According to r²SCAN+rVV10, the reaction SiH3(NiPr2) → SiH2(NiPr2)* + H* (SiH3(NiPr2) = (diisopropylamino)silane) at a full inhibitor layer of aniline (bound by aniline → C6H6N* + ½ H2; 2.6 per nm²) on clean (110) facet of Mo (slab cell with a surface area of 1.54 nm²) (remark: not checked against measurements) has a TS energy relative to separated reactants of 0.82 eV and an activation barrier from the adsorbed state of 1.42 eV.
At the B2GP-PLYP-D3(BJ)//ωB97X-D3(BJ) level, the gas-phase dissociative electron attachment e⁻ + Hmmp → CH3OCH2C(CH3)2⁻ (as loosely held pieces) + OH (parent molecule: 1-methoxy-2-methyl-2-propanol) (remark: not checked against measurements) shows a thermochemical threshold at 0 K of 2.93 eV.
At the B2GP-PLYP-D3(BJ)//ωB97X-D3(BJ) level, dissociative electron attachment to gas-phase HfCl₂Br₂ yielding Br⁻ and HfCl₂Br (remark: not checked against measurements) shows a thermochemical threshold at 0 K of 1.38 eV.
According to ωB97M-V/SMD//B3LYP-D4, the cleavage of the In–As bond by HF in water for the InCl₂(H₂O)-AsH₂ cluster model of InAs (3 additional explicit waters, etchant concentration 1 mol/L, via initial coordination of the entering group to the metal) (remark: this method missed its lab check; the vibrations don't confirm a saddle; includes the metal's uptake of water; the metal may hold too few waters) has an electronic energy change from the separated reactants to transition state 3 (In-As bond dissociation) of -19.0 kJ mol⁻¹.
According to r²SCAN + T-matrix and Boltzmann transport, interstitial Ta in wurtzite AlN in P63mc (charge +5, no free-carrier scattering, 1e20 defects/cm³, averaged over directions) (remark: this method missed its lab check on dopants that give free carriers; the defect's scattering is probably a little low) has a drop in κ_lat at T = 300 K of 79 % and an added lattice thermal resistivity Δ(1/κL) at 300 K of 11 m K/kW.
At the r²SCAN+rVV10 level, the reaction O-H* + Hf(NEtMe)4 → O-Hf(NEtMe)3* + HNEtMe (Hf(NEtMe)4 = tetrakis(ethylmethylamido)hafnium) at a full inhibitor layer of (dimethylamino)trimethylsilane (bound by SiMe3(NMe2) + H* → SiC3H9* + C2H7N; 2.5 per nm²), less one molecule per cell, on amorphous HfO₂ film surface with an areal OH density of 6.7/nm² (slab cell with a surface area of 1.19 nm²) (remark: not checked against measurements; one patch of a glass that a learned potential made) shows a final-state energy with products adsorbed, relative to reactants at infinite separation of -1.69 eV and a reaction energy from the separated reactants to the separated products of -1.97 eV.
According to r2SCAN meta-GGA, an O atom (bonded to 2 In and 1 Ga at 1.82 to 2.16 Å) in underdense amorphous InGaZnO₄ of density 4.75 g/cm³ (pristine structure from quench run 7) (remark: such values missed their lab check; a learned potential made the glass) has a ¹⁷O quadrupolar coupling constant C_Q of 4.91 MHz and a quadrupolar asymmetry parameter ηQ of 0.67.
According to LAK + defect scattering theory, a substitutional silver impurity at the aluminum site in AlNi in Pm3̄m, #221 (remark: not checked against measurements) has a residual resistivity per atomic percent in the dilute limit of 2.42 μΩ cm per at.%.
At the r²SCAN ΔSCF on r²SCAN+rVV10 geometries level, a Si atom (bonded to N and 3 C) of intact adsorbed SiMe3(NMe2) on bare C54-TiSi2(001) (coverage 0.64 per nm²) (remark: its lab check passed, but had no case like this; the thin slab distorts; the surface is metastable, as it has a lower form; a bond of the surface opens) shows an initial-state Si 2p3/2 chemical shift referenced to the substrate signal of 0.88 eV.
At the r²SCAN+rVV10 level, the W/o-Hf₀.₅Zr₀.₅O₂/W stack in short circuit ((001)-oriented Pca2_1 film, (110)-oriented metal) (8 cation planes thick, ordered alloy, bcc W strained to fit the film, abrupt single-domain model, polarization counted from cubic fluorite, with Nb in place of all the outermost cations and 1/2 O added for each outermost cation at its top interface, polarized toward the top interface) (remark: not checked against measurements) shows a zero-field out-of-plane polarisation of the structure at the film centre, referenced to the cubic fluorite phase of 55.2 μC/cm², a D at the film center of 55.1 μC/cm², a mid-film strain along the film normal, referenced to bulk with identical in-plane lattice constants of -0.1 % and a mean out-of-plane polar shift between the cation and anion sublattices in the bulk of 0.29 Å.
At the HSE06 hybrid DFT level, N on O's site next to Sn on Si's site in α-quartz SiO2 in P3221 (charge 0, spin 1/2, about C1 symmetry, nucleus: O with 1 Si at 1.60 Å and 1 Sn at 1.92 Å, 3.12 Å from the atom with the most spin) shows a PAW-sphere p spin population of the atom of 0.008 electrons.
At the r²SCAN+rVV10 level, a freestanding (001) film of orthorhombic TiO₂ (brookite, space group Pbca) with a thickness of 6 cation layers (reference cell for hkl: 9.2 × 5.4 × 5.1 Å, adsorbate loading per face: 5 H₂O per 50 Å²) (remark: this method missed its lab check) shows a surface energy γ (mean of both faces, relative to the crystal and free H2O at 0 K) of -0.46 J/m2 and an adsorption energy per H₂O relative to the bare film (negative if favorable) of -1.164 eV.
According to HSE06-D3(BJ)//r²SCAN+rVV10, the reaction Mo(cht)(CO)3 → Mo(cht)(CO)2* + CO (Mo(cht)(CO)3 = tricarbonyl(cycloheptatriene)molybdenum) at a full inhibitor layer of ethanol (bound by EtOH + OH* → C2H5O* + H2O; 5.4 per nm²), less one molecule per cell, on amorphous Al2O3 with 7.2 OH per nm² (1.11 nm² cell) (remark: not checked against measurements; a spectator ligand has slipped on or left its metal; one patch of a glass that a learned potential made; the slab has a lower form) has a final-state energy with products adsorbed, relative to reactants at infinite separation of 1.41 eV.
According to ωB97M-V/C-PCM//B3LYP-D4, aqueous-phase rupture of the Ti–N linkage in Ti(OH)₃-NHTi(OH)₃, a molecular model of surface-oxidised titanium nitride, by water alone (+3 explicit H2O, pure H2O, hydrolysis) (remark: this method missed its lab check; the metal has fewer neighbors than in many solids, so may react far more easily than its film; the metal may hold too few waters; ωB97M-V's barriers on metals are below measured ones; forms with a further bridge, which can be much lower, were left out) has a ΔG‡ at 25 °C (maximum rise in G from the reactants or any prior minimum) of 14.7 kJ mol⁻¹ and a log₁₀(k_TST/s⁻¹) per bond (pure H₂O, 25 °C) of 10.2.
At the r2SCAN meta-GGA level, a Ga atom (bonded to 4 O; 3.40 Å from the defect) at interstitial H (charge -1; as H on metal; nearest metals Ga at 1.5 Å, Ga at 2.3 Å, Ga at 3.0 Å, Ga at 3.4 Å and Ga at 3.5 Å) in amorphous Ga2O3 (remark: such values missed their lab check; a learned potential made the glass; usually not the lowest form at this charge; includes a lasting rearrangement of the glass; the sign means little, as η is near 1) shows a gallium-71 quadrupolar coupling C_Q of 8.8 MHz and a quadrupolar asymmetry parameter ηQ of 1.
At the PBE0-D3(BJ)//ωB97X-D3(BJ) level, the gas-phase ion-pair formation e⁻ + InI2 → InI⁺ + I⁻ + e⁻ (remark: not checked against measurements) shows a thermochemical threshold at 0 K of 6.85 eV.
According to r2SCAN meta-GGA, one impact of a neutral 25 eV Ar atom on bare Si0.5Ge0.5(100), with buckled dimers (p(2×2)) (incident along the normal, aimed at a point 0.1 Å from the middle of the widest gap between the top atoms, on a line that passes 0.51 Å from Ge 2.9 Å below the top and 1.52 Å from Ge 4.3 Å below the top, slab at 0 K) (remark: not checked against measurements; one trajectory, not a mean; too near zero to tell its sign) has a residual energy change ΔE (relaxed slab and departed species at rest minus unperturbed slab and free projectile) of 0.01 eV.
According to LC-ωPBE-D3(BJ)/SMD//B3LYP-D4, the reaction in which H₂O₂ in water oxidizes the silicon–tin bond of the SiGeSn model cluster SiH₂(OH)-SnH₃ (extra explicit H2O: 3, etchant: 1 mol/L, reaction type: multistep oxidation) (remark: this method missed its lab check; a lower path may exist) has a ΔG‡ at 25 °C (maximum rise in G from the reactants or any prior minimum) of 110.3 kJ mol⁻¹ and a decadic logarithm of the Eyring–Polanyi rate per bond in s⁻¹ at 25 °C with etchant at 1 mol dm⁻³ of -6.5.
At the transition-state theory on r²SCAN+rVV10 level, the reaction BuPO3H2 → O2P(OH)Bu* + H* (by O-H scission; BuPO3H2 = butylphosphonic acid) on bare W(110) (1.13 nm² cell, gas at 10 Pa) (remark: this method missed its lab check on sticking probabilities) shows a base-10 logarithm of the per-site net rate in s⁻¹ at 150 °C, assuming no competing reactions of 4.3, a base-10 logarithm of the per-site net rate in s⁻¹ at 250 °C, assuming no competing reactions of 4.3, a base-10 logarithm of the per-site net rate in s⁻¹ at 350 °C, assuming no competing reactions of 4.3 and a base-10 logarithm of the per-site net rate in s⁻¹ at 450 °C, assuming no competing reactions of 4.2.
At the ωB97M-V//ωB97X-D3(BJ) level, gaseous Ti(NMe2)2(OH)2 (name: bis(dimethylamido)dihydroxotitanium) shows a N 2p weight in the hole orbital created by vertical ionization of 66 %, a H 1s weight in the hole orbital created by vertical ionization of 17 %, a Ti 3d weight in the hole orbital created by vertical ionization of 9 % and a r_rms (ionized orbital, vertical ionization) of 1.6 Å.
At the CCSD(T)//ωB97X-D3(BJ) level, dissociative electron capture by gaseous BCl₂(OH₂) to give BCl(OH₂)⁻ and atomic chlorine (remark: not checked against measurements) shows a thermochemical threshold at 0 K of 3.19 eV.
At the r²SCAN-D4//PBE0-D3(BJ) level, the gas-phase reaction Ge2H6 + HF → GeH3F + GeH4 (remark: not checked against measurements; the barrier from the reactants' complex may be much higher) shows a one-step barrier height in enthalpy at 298 K with respect to the free reactants of 158.7 kJ mol⁻¹.
At the PBE0-D3(BJ) level, gaseous CdMe2 shows a dipole moment μ of 0.00 D, an energy of the highest occupied molecular orbital of -6.87 eV, a computed HOMO/LUMO gap, ΔEH-L of 6.48 eV, a zero-point vibrational energy of 184.3 kJ mol⁻¹, a S⦵(298 K) of 306 J/(mol K) and a calculated harmonic wavenumber of the strongest IR absorption band of 713 1/cm.
At the PBEsol ΔSCF on r²SCAN+rVV10 geometries level, an S atom (in OS; bonded to O, and to 2 Ru of the surface) of reacted SOCl2 (split into OS (on Ru) and 2 × Cl (on Ru)) on (0001) face of ruthenium with 25% of its hcp hollows filled by oxygen in a 2×2 superstructure (adsorbate coverage of 0.99 per nm²) (remark: other products may be lower) shows a S 2p3/2 core-level binding energy relative to EF (calibrated against one experimental peak) of 163.02 eV.
According to HSE06 + Boltzmann transport with a constant mean free path, rock-salt LaTe in Fm-3m (r2SCAN structure) (remark: the same calculation in r2SCAN missed its lab check; without dispersion, so weakly bound layers or chains may lie too far apart) has a 1/(e·abs(mean RH)) at 295 K of 1.83 ×10²² cm⁻³ and a Hall mobility per nm of mean free path at 295 K of 2.46 cm² V⁻¹ s⁻¹.
At the r²SCAN+rVV10 level, polar orthorhombic (Pca21) Hf₀.₅Zr₀.₅O₂ with Ca on 6.25% of the cation sites and compensating vacancies on 3.12% of the O sites ((111) epitaxial film, -2% biaxial strain, alloy modeled by one Hf₁₅Zr₁₅Ca₂O₆₂ SQS) shows a mean Bader charge on Ca atoms of 1.58 e, a mean Bader charge on Hf atoms of 2.72 e, a mean Bader charge on Zr atoms of 2.68 e and a mean Bader charge on O atoms of -1.36 e.
According to r²SCAN + Boltzmann transport with a constant mean free path, β-MoGe₂ (relaxed using the r2SCAN functional) (remark: not checked against measurements) has an orbital MR (B ⊥ I, Bλ = 100 T nm, three-axis average) of 0.90 %, an orbital MR (B ⊥ I, Bλ = 1000 T nm, three-axis average) of 39 %, a longitudinal orbital MR (three-axis average, field × mean free path = 100 T nm) of 0.10 % and a longitudinal orbital MR (three-axis average, field × mean free path = 1000 T nm) of 1.1 %.
At the HSE06-D3(BJ)//r²SCAN+rVV10 level, the reaction NH2* + Hacac → acac* + NH3 (Hacac = acetylacetone (enol)) on amorphous Si3N4 with 4.3 NH2 and 4.3 NH per nm² (1.16 nm² cell) (remark: not checked against measurements; its edge-sharing tetrahedra may be unusually reactive; one patch of a glass that a learned potential made; the slab has a lower form) shows a reaction energy from the separated reactants to the separated products of -0.50 eV.
According to r2SCAN meta-GGA, fluorine in an interstitial position in Ta in Im3̄m, #229 (most favorable site, F 6-fold coordinated to Ta, μ_F referenced to HF consumed and H₂ formed) (remark: not checked against measurements) has an E_sol (no ZPE) of 0.96 eV and a ZPE-corrected solution energy of 0.91 eV.
At the ωB97M-V//ωB97X-D3(BJ) level, the gas-phase dissociative ionization e⁻ + AlMe2(CH2tBu) → AlMe2⁺ + CH2tBu + 2 e⁻ (remark: not checked against measurements) shows a thermochemical threshold at 0 K of 9.49 eV.
According to transition-state theory on HSE06-D3(BJ)//r²SCAN+rVV10 with a ωB97M-V cluster correction, the reaction Si-H* + SiHCl3 → Si-Cl* + SiH2Cl2 (ligand's swap with surface hydrogen) on H/Si(100)-(2×1) with one H at each end of every dimer (lateral cell size 1.18 nm²) (remark: not checked against measurements) has a decadic logarithm of the rate of passage over the barrier (s⁻¹ per empty site) starting from gas at 1 Torr and 100 °C of -17.1, a decadic logarithm of the rate of passage over the barrier (s⁻¹ per empty site) starting from gas at 1 Torr and 200 °C of -13.1, a decadic logarithm of the rate of passage over the barrier (s⁻¹ per empty site) starting from gas at 1 Torr and 300 °C of -10.5, a decadic logarithm of the rate of passage over the barrier (s⁻¹ per empty site) starting from gas at 1 Torr and 400 °C of -8.7, a decadic logarithm of the unimolecular rate constant (s⁻¹) for reaction of the adsorbed complex at 100 °C of -10.8 and a decadic logarithm of the unimolecular rate constant (s⁻¹) for reaction of the adsorbed complex at 200 °C of -5.8.
At the optB88-vdW//rev-vdW-DF2 level, the bond-breaking step that turns adsorbed TiHNF into adsorbed TiHN plus fluorine adatom on N/Ti-terminated TiN(100) (remark: this method puts whole depositions too far uphill) shows a reaction energy E_rxn, non-interacting separate adsorbates of 1.17 eV.